Crystal; Symmetry; System; Method; Drude plasma energy ħω_p [eV]
HoAu₃Al₇; R3̄c, no. 167; -; r²SCAN, from the optical spectrum; 3.65
rocksalt scandium arsenide; -; -; r²SCAN, from the optical spectrum; 2.60
Ba₇Bi₃O₂; I4/mmm, no. 139; -; r²SCAN, from the optical spectrum; 1.81
CaPd₄Te₂; P4₂/mnm, no. 136; -; r²SCAN, from the optical spectrum; 3.38
Sc₆Ga₂N; Fm3̄m, no. 225; -; r²SCAN, from the optical spectrum; 2.61
Hf₃Cu₄Si₄; Immm, no. 71; -; r²SCAN, from the optical spectrum; 3.66
La₃GeN; Pm3̄m, no. 221; -; r²SCAN, from the optical spectrum; 4.40
Pd2Ag2Zn; I4/mmm; -; r²SCAN, from the optical spectrum; 6.96
HfTa4B6; Cmmm; -; r²SCAN, from the optical spectrum; 4.25
L10 NiPt; P4/mmm, no. 123; -; r²SCAN, from the optical spectrum; 7.28
Y₅InTe₄; I4/m, no. 87; -; r²SCAN+rVV10, from the optical spectrum; 3.50
FeGa₂Al₆; P6̄2m, no. 189; -; r²SCAN, from the optical spectrum; 5.01
ScMn₆Ge₆; P6/mmm, no. 191; -; r²SCAN, from the optical spectrum; 2.08
YPd5Hg2; I4/mmm; -; r²SCAN, from the optical spectrum; 3.60
CsPd2Sb; Pmmn; -; r²SCAN+rVV10, from the optical spectrum; 3.79
NaBa₂O; Cmme, no. 67; -; r²SCAN+rVV10, from the optical spectrum; 2.41
Mo₆Fe₇; R3̄m, no. 166; -; r²SCAN, from the optical spectrum; 2.04
kagome Fe3Sn2; R-3m; -; r²SCAN, from the optical spectrum; 3.89
Pt7Cu; Fm-3m; -; r²SCAN, from the optical spectrum; 7.36
PrNdSb; I4/mmm, no. 139; -; r²SCAN, from the optical spectrum; 3.04
Y₄SbSe₃; I4/mmm, no. 139; wavelength: 633, thickness: 10; PBEsol, from the optical spectrum; 5.17
Ga₈Se; I4/mmm, no. 139; -; r²SCAN, from the optical spectrum; 7.66
Pt₄BeZn₃; P4/mmm, no. 123; -; r²SCAN, from the optical spectrum; 7.09
YNiIn; P6̄2m, no. 189; -; r²SCAN+rVV10, from the optical spectrum; 3.80
HfTa3Ga2; Fmm2; -; r²SCAN, from the optical spectrum; 3.67
Tb₄CoAg; F4̄3m, no. 216; -; r²SCAN, from the optical spectrum; 1.22
Sc₆S₅; C2/m, no. 12; -; r²SCAN, from the optical spectrum; 2.43
Tm₃Ni₃Al; Cmcm, no. 63; -; r²SCAN, from the optical spectrum; 3.28
La₄GeTe₃; Pm3̄m, no. 221; -; r²SCAN+rVV10, from the optical spectrum; 3.47
Zr₃Se; P4₂/n, no. 86; -; r²SCAN+D4, from the optical spectrum; 1.44
CoTi₆N₄; Cmcm, no. 63; -; r²SCAN+rVV10, from the optical spectrum; 3.23
V₁₀Ge₃Si₃; Fmm2, no. 42; -; r²SCAN, from the optical spectrum; 1.48